ZrCdO3 (space group #161)
functional: r2SCAN
bulk modulus: 177 GPa

Bi2PbIr3Hf3 (space group #44)
functional: r2SCAN
bulk modulus: 148 GPa

In2PtLa (space group #63)
functional: r2SCAN
bulk modulus: 85 GPa

EuCaSi4 (space group #119)
functional: r2SCAN
bulk modulus: 66 GPa

MnCs2Cl6 (space group #225)
functional: r²SCAN+U+rVV10
bulk modulus: 16 GPa

NiO (space group Fm-3m)
functional: r²SCAN+rVV10
bulk modulus: 224 GPa
expt.: bulk modulus 195 GPa (bunsenite, periclase group, adiabatic, from compression data, Birch-Murnaghan fit)

HgAl2Se4 (space group Fd-3m)
functional: r²SCAN+rVV10
bulk modulus: 74 GPa
expt.: HgAl2Se4 (defect chalcopyrite, I-4): bulk modulus 66 GPa (second-order Birch-Murnaghan fit, high-pressure X-ray diffraction)

GaNbSb (space group #129)
functional: r2SCAN
bulk modulus: 126 GPa

Be4PtIr3La (space group #44), no spin
functional: r2SCAN
bulk modulus: 132 GPa

CsCdAuS2 (space group Cmme)
functional: r²SCAN+rVV10
bulk modulus: 26 GPa

NaB2 (space group #191)
functional: PBE
bulk modulus: 91 GPa

CoV3Zr2 (space group #194)
functional: PBE
bulk modulus: 154 GPa